r²SCAN predicts that an O atom (bonded to 1 In and 2 Ga; 3.63 Å from the defect) at interstitial H (charge -1; as a hydroxyl; nearest metals Zn at 2.2 Å, In at 2.4 Å, In at 2.6 Å, In at 2.8 Å and Ga at 3.3 Å) in a-InGaZnO (In:Ga:Zn = 2:3:1) (remark: such values missed their lab check; a learned potential made the glass; metals trap two of the electrons, and in HSE06 such forms are almost never as stable as charge +1) has a quadrupole coupling C_Q of ¹⁷O of 5.67 MHz and a field-gradient asymmetry η of 0.25.
HSE06 on r2SCAN geometries predicts that an O atom (bonded to 4 Zn at 1.84 to 2.09 Å) in Ga-Zn-O in the amorphous phase (Ga:Zn at. ratio 1:5) (defect-free, quenched sample 5) (remark: such values missed their lab check; a learned potential made the glass) has a quadrupole coupling C_Q of ¹⁷O of 0.97 MHz.
LAK on r2SCAN geometries gives an O atom (bonded to 3 Ga; 3.73 Å from the defect) at interstitial H (charge -1; as a hydroxyl; nearest metals Ga at 2.3 Å, Ga at 2.5 Å, Ga at 2.6 Å, Zn at 2.7 Å and Ga at 2.9 Å) in Ga-Zn-O in the amorphous phase (Ga:Zn at. ratio 5:1) (remark: such values missed their lab check; a learned potential made the glass; metals trap two of the electrons) a quadrupole coupling C_Q of ¹⁷O of 5.17 MHz.
r²SCAN predicts that an O atom (bonded to 3 Ga; 2.75 Å from the defect) at interstitial H (charge +1; as a hydroxyl; nearest metals Ga at 2.4 Å, Ga at 2.4 Å, Ga at 2.5 Å, Ga at 2.5 Å and Ga at 2.6 Å) in amorphous Ga2O3 (remark: such values missed their lab check; a learned potential made the glass) has a quadrupole coupling C_Q of ¹⁷O of 5.40 MHz and a field-gradient asymmetry η of 0.51.